First-principles data

| formula | space group | functional | remark | result |
|---|---|---|---|---|
| Sr3SiO | Imma | rMGGAC | - | hole eff. mass (directional harmonic avg.) 0.197 m_e |
| CaMgSeS | Amm2 | DFT (PBEsol) | doubtful | hole eff. mass (directional harmonic avg.) 0.435 m_e |
| BaCaZnSe3 | #63 | rev-vdW-DF2 | - | hole eff. mass (directional harmonic avg.) 0.447 m_e |
| La2Al2O2Se3S | Pmc21 | DFT (LDA) | - | hole eff. mass (directional harmonic avg.) 0.433 m_e |
| BaSrAuBi | F-43m | DFT (LDA) | - | hole eff. mass (directional harmonic avg.) 0.165 m_e; modulus of rigidity (Hill average) 18.39 GPa; polycrystalline Young's modulus (Hill) 48.18 GPa; C11 76.02 GPa; C12 25.44 GPa |
| Rb2Ag2TiSe4 | #21 | optB88-vdW | doubtful | hole eff. mass (directional harmonic avg.) 0.773 m_e |
| BSiGeP | #9 | DFT (PBEsol) | - | hole eff. mass (directional harmonic avg.) 0.264 m_e; modulus of rigidity (Hill average) 88.94 GPa; polycrystalline Young's modulus (Hill) 212.2 GPa; highest Γ-point phonon frequency of the simulation cell 755.3 1/cm; formation energy referenced to the I-42d phases of BSi2P and BGe2P 0.902 meV per atom; ν (Hill average) 0.193 |
| ZrW2O8 | P-3m1 | rVV10 | doubtful: it relaxed to a cell whose proportions differ from the given one's by over 8% | hole eff. mass (directional harmonic avg.) 2.916 m_e; C11 85.78 GPa; C12 105.4 GPa; C13 25.90 GPa; C33 12.17 GPa |
| BeZn3TeS3 | #8 | DFT (r2SCAN) | - | hole eff. mass (directional harmonic avg.) 0.392 m_e; highest Γ-point phonon frequency of the simulation cell 500.9 1/cm; formation energy referenced to the I-42m phases of BeZn3Te4 and BeZn3S4 47.41 meV per atom |
| Al4PAs2Sb | #160 | DFT (LDA) | - | hole eff. mass (directional harmonic avg.) 0.259 m_e |
| Hg4Zn4Se5S3 | #1 | DFT (r2SCAN) | - | hole eff. mass (directional harmonic avg.) 0.207 m_e; highest Γ-point phonon frequency of the simulation cell 307.1 1/cm; formation energy referenced to the Pna21 phases of HgZnS2 and HgZnSe2 1.752 meV per atom |
| MgCd2ZnS4 | #160 | r²SCAN+D4 | - | hole eff. mass (directional harmonic avg.) 0.526 m_e |
| Cs6OTeS | P3m1 | optPBE-vdW | doubtful | hole eff. mass (directional harmonic avg.) 1.687 m_e |
| InGa6Sb7 | #119 | DFT (r2SCAN) | doubtful: the gap is so narrow that the bands may be inverted | hole eff. mass (directional harmonic avg.) 0.046 m_e |
| ZnCdHg2S4 | #82 | TASK | - | hole eff. mass (directional harmonic avg.) 0.332 m_e |
| Be2ZnCdS4 | #6 | DFT (PBEsol) | doubtful | hole eff. mass (directional harmonic avg.) 0.825 m_e |
| LiZnNO4 | #82 | AM05 | doubtful | hole eff. mass (directional harmonic avg.) 3.485 m_e |
| InAlO3 | #148 | DFT (PBEsol) | - | hole eff. mass (directional harmonic avg.) 2.057 m_e; modulus of rigidity (Hill average) 90.39 GPa; polycrystalline Young's modulus (Hill) 235.3 GPa; C11 351.3 GPa; C12 152.3 GPa |
| Na2ZnSnSe4 | #121 | AM05+U | - | hole eff. mass (directional harmonic avg.) 1.480 m_e |
| Mo3WO12 | P1 | DFT (PBEsol) | doubtful | hole eff. mass (directional harmonic avg.) 1.734 m_e |
| TiOsAl2 | #216 | DFT (r2SCAN) | - | hole eff. mass (directional harmonic avg.) 0.546 m_e |
| InScN2 | #122 | DFT (PBEsol) | - | hole eff. mass (directional harmonic avg.) 1.633 m_e; modulus of rigidity (Hill average) 44.06 GPa; polycrystalline Young's modulus (Hill) 119.8 GPa; C11 172.4 GPa; C12 122.9 GPa |
| In4BP3Sb2 | Cm | HSEsol | - | hole eff. mass (directional harmonic avg.) 0.146 m_e |
| K2Na2ThS4 | #12 | hybrid DFT (HSE06) | doubtful | hole eff. mass (directional harmonic avg.) 3.140 m_e |
| CsSnTe3 | #2 | DFT (PBEsol) | doubtful | hole eff. mass (directional harmonic avg.) 0.862 m_e |
| In2TaNbO8 | P2 | DFT (r2SCAN) | - | hole eff. mass (directional harmonic avg.) 1.996 m_e; highest Γ-point phonon frequency of the simulation cell 814.8 1/cm; formation energy referenced to the P2/c phases of InTaO4 and InNbO4 -0.043 meV per atom |
| ScRhZn3Cd | #160 | DFT (PBEsol) | - | hole eff. mass (directional harmonic avg.) 0.149 m_e; modulus of rigidity (Hill average) 70.76 GPa; polycrystalline Young's modulus (Hill) 177.4 GPa; highest Γ-point phonon frequency of the simulation cell 330.3 1/cm; ν (Hill average) 0.254; v_L (polycrystal) 5.097 km s⁻¹ |
| BaMgAsH | #156 | DFT (r2SCAN) | - | hole eff. mass (directional harmonic avg.) 0.607 m_e |
| ZnCdI4 | P2221 | DFT (PBEsol) | - | hole eff. mass (directional harmonic avg.) 0.650 m_e |
| RbPtO6Cl | #149 | TASK | doubtful | hole eff. mass (directional harmonic avg.) 6.984 m_e |
| AlGaSSe2 | #9 | DFT (PBEsol) | - | hole eff. mass (directional harmonic avg.) 0.434 m_e; modulus of rigidity (Hill average) 11.87 GPa; polycrystalline Young's modulus (Hill) 31.12 GPa; highest Γ-point phonon frequency of the simulation cell 476.6 1/cm; formation energy referenced to the I41md phases of Ga2SSe2 and Al2SSe2 2.650 meV per atom; ν (Hill average) 0.311 |
| CsCaBr2Cl | Cmmm | DFT (r2SCAN) | doubtful | hole eff. mass (directional harmonic avg.) 1.361 m_e |